DFT results

Calculations on Mg2Pb2SnS5 (magnesium lead tin sulfide) (R3m) with MS0 (remark: doubtful: it includes the strain energy of another functional's geometry) yield an E_form of -0.83 eV atom⁻¹.
With r²SCAN+D3(BJ)-ATM, we obtain for MgCd2S3 (magnesium cadmium sulfide) (P3m1) (-3% biaxial strain in the (0001) plane) an average electronic part of the relative permittivity of 4.829 and a long-wavelength index of refraction (isotropic average) of 2.198.
With GGA-PBEsol, we obtain for K3Bi3TeS2Se3 (Cm) a conduction-band effective mass of 0.18 m₀.
With MACE-MPA-0 (machine-learned potential), we obtain for In2ZnZrN4 (indium zinc zirconium nitride) (Pm) a Hill shear modulus of 44.18 GPa, a Hill Young's modulus EH of 117.5 GPa, a Poisson's ratio (Voigt–Reuss–Hill average) of 0.330, a polycrystalline longitudinal elastic wave velocity vl of 5.357 km s⁻¹, a vt (polycrystal) of 2.701 km s⁻¹ and a Debye temperature (elastic) of 364.3 K.
With r²SCAN+rVV10, we obtain for Na2AuCoO4 (sodium gold cobalt oxide) (Cm) (+1.5% biaxial strain in the (100) plane, other dimensions held) a total magnetic moment per atom of 0.00 μB/atom.
Calculations on ordered Zn0.5Cd0.5N6 (P1) with GGA-PBEsol yield a calculated Eg^dir of 2.976 eV.
With GGA-PBEsol, we obtain for Be2CuInS4 (beryllium copper indium sulfide) (I-42m) (on the lattice of Be2CuGaS4) a calculated Eg^dir of 1.911 eV.
With GGA-PBEsol, we obtain for TiVW (I4mm) a volume of 14.9 Å³ per atom.